First-principles data

optB88-vdW//r²SCAN+rVV10 gives MoF6 adsorbed on a full inhibitor layer of acetylacetone (enol) (bound by Hacac → C5H7O2* + ½ H2; 3.3 per nm²) on bare Mo(110) (1.54 nm² cell) (remark: not checked against measurements; the adsorbed precursor is ionized, so this holds only at about one per cell) a molecular adsorption energy, E(surface + molecule) − E(surface) − E(molecule) of -1.59 eV. HSE06-D3(BJ)//r²SCAN+rVV10 predicts that trimethylindium adsorbed on a full inhibitor layer of (dimethylamino)trimethylsilane (bound by SiMe3(NMe2) + H* → SiC3H9* + C2H7N; 2.5 per nm²), less one molecule per cell, on OH-terminated amorphous HfO₂ (6.7 OH nm⁻²) (A = 1.19 nm² per cell) (remark: not checked against measurements; one patch of a glass that a learned potential made) has a molecular adsorption energy, E(surface + molecule) − E(surface) − E(molecule) of -1.36 eV. rev-vdW-DF2//r²SCAN+rVV10 predicts that tetrakis(dimethylamido)hafnium adsorbed on a full inhibitor layer of 1-hexene (bound by BuCHCH2 → C6H11* + ½ H2; 4.4 per nm²) on bare Ru(0001) (1.57 nm² cell) (remark: not checked against measurements) has a molecular adsorption energy, E(surface + molecule) − E(surface) − E(molecule) of -0.58 eV. ωB97M-V//r²SCAN+rVV10 gives (cyclopentadienyl)tris(dimethylamido)hafnium adsorbed on a full inhibitor layer of CF3COOH (bound by CF3COOH + OH* → C2O2F3* + H2O; 3.4 per nm²), less one molecule per cell, on OH-terminated amorphous SiO₂ (4.1 OH nm⁻²) (A = 1.45 nm² per cell) (remark: not checked against measurements; one patch of a glass that a learned potential made; the slab has a lower form) a molecular adsorption energy, E(surface + molecule) − E(surface) − E(molecule) of -0.89 eV. optB88-vdW//r²SCAN+rVV10 gives bis(ethylcyclopentadienyl)ruthenium adsorbed on a full inhibitor layer of butanethiol (bound by BuSH + OH* → C4H9S* + H2O; 5.5 per nm²), less one molecule per cell, on hydroxylated wurtzite ZnO(0001), with 5.6 bridging OH per nm² (1.44 nm² cell) (remark: not checked against measurements; the polar slab has an unscreened field) a molecular adsorption energy, E(surface + molecule) − E(surface) − E(molecule) of -0.77 eV. rev-vdW-DF2//r²SCAN+rVV10 gives bis(ethylcyclopentadienyl)ruthenium adsorbed on a full inhibitor layer of (dimethylamino)trimethylsilane (bound by SiMe3(NMe2) → SiC5H14N* + ½ H2; 2.0 per nm²), less one molecule per cell, on bare Rh(111) (0.99 nm² cell) (remark: not checked against measurements; crowded by its periodic images; its electronic state is in doubt; r2SCAN+rVV10's magnetism here may be an artefact) a molecular adsorption energy, E(surface + molecule) − E(surface) − E(molecule) of -0.95 eV. optB88-vdW//r²SCAN+rVV10 predicts that MoCl5 adsorbed on hydroxylated rutile SnO₂(110) (4.7 terminal and 4.7 bridging OH per nm²) (A = 1.29 nm² per cell) (remark: not checked against measurements; includes a surface proton's move; sensitive to the slab's thickness) has a molecular adsorption energy, E(surface + molecule) − E(surface) − E(molecule) of -1.91 eV. optB88-vdW//r²SCAN+rVV10 gives (cyclopentadienyl)tris(dimethylamido)hafnium adsorbed on a full inhibitor layer of 1-octanethiol (bound by OctSH → C8H17S* + ½ H2; 6.1 per nm²) on W(110) (clean surface) (A = 1.48 nm² per cell) (remark: not checked against measurements) a molecular adsorption energy, E(surface + molecule) − E(surface) − E(molecule) of -0.70 eV. HSE06-D3(BJ)//r²SCAN+rVV10 predicts that HfCl4 adsorbed on a full inhibitor layer of phenol (bound by phenol → C6H5O* + H*; 1.7 per nm²), less one molecule per cell, on amorphous Si3N4 with 4.3 NH2 and 4.3 NH per nm² (1.16 nm² cell) (remark: not checked against measurements; one patch of a glass that a learned potential made; the slab has a lower form) has a molecular adsorption energy, E(surface + molecule) − E(surface) − E(molecule) of -2.24 eV. r²SCAN+rVV10 predicts that H2 adsorbed on product state of O-H* + MoO₂(acac)2 → O-MoO₂(acac)* + Hacac on a-Ta₂O₅ at 4.7 OH nm⁻² (A = 1.27 nm² per cell) (remark: not checked against measurements; one patch of a glass that a learned potential made; the precursor's own reaction is doubtful; the reference surface relaxed to a lower form; the slab has a lower form) has a molecular adsorption energy, E(surface + molecule) − E(surface) − E(molecule) of -0.12 eV. optB88-vdW//r²SCAN+rVV10 predicts that triisobutylaluminium adsorbed on a full inhibitor layer of aniline (bound by aniline → C6H6N* + ½ H2; 5.4 per nm²) on Cu(111) (clean surface) (A = 1.48 nm² per cell) (remark: not checked against measurements) has a molecular adsorption energy, E(surface + molecule) − E(surface) − E(molecule) of -0.94 eV. optB88-vdW//r²SCAN+rVV10 gives tris(cyclopentadienyl)lanthanum adsorbed on a full inhibitor layer of aniline (bound by aniline → C6H6N* + ½ H2; 4.5 per nm²), less one molecule per cell, on bare TiN(100) slab (A = 1.78 nm² per cell) (remark: not checked against measurements) a molecular adsorption energy, E(surface + molecule) − E(surface) − E(molecule) of -1.21 eV.